Formula & Method & Work of interfacial separation [J m-2] & Shortest interatomic distance across the interface [Å] & Interface dipole [eV] \\
\hline
cubic GaAs (111)B covered by orthorhombic La$_{3}$TaO$_{7}$ (110) & r²SCAN+rVV10 & 1.56 & 1.79 & -2.81 \\